Q: What does a collision-limit estimate on ωB97M(2)//PBE0-D3(BJ) give for the gas-phase reaction Ti(vinyl)(OMe)3 → Ti(OMe)3 + vinyl (remark: not checked against measurements)?
A: The log10 of an upper bound on the high-pressure rate constant in s⁻¹ (200 °C) is -9.8, the log10 of an upper bound on the high-pressure rate constant in s⁻¹ (300 °C) is -4.5 and the log10 of an upper bound on the high-pressure rate constant in s⁻¹ (400 °C) is -0.7.